Computed values

| formula | symmetry | method | result |
|---|---|---|---|
| SnFe3Te2 | #194 | hybrid DFT (HSE06) | density of states N(E) averaged over approximately EF ± 0.4 eV 0.246 states/eV per atom; spin polarization ratio near the Fermi energy -24.97 %; highest spin moment of any atom 3.198 μ_B |
| MnYCsCl6 | #149 | DFT (LDA) | highest spin moment of any atom 4.303 μ_B |